Compound  Functional  Remark  Thermodynamic threshold energy at 0 K [eV]
the gas-phase dissociative electron attachment e⁻ + ZrF4(C2H4) → ZrF3(C2H4)⁻ + F  r²SCAN-D4//ωB97X-D3(BJ)  not checked against measurements  4.17
the gas-phase dissociative ionization e⁻ + Ga(NCO) → Ga⁺ + NCO + 2 e⁻  ωB97M-V//ωB97X-D3(BJ)  not checked against measurements  10.51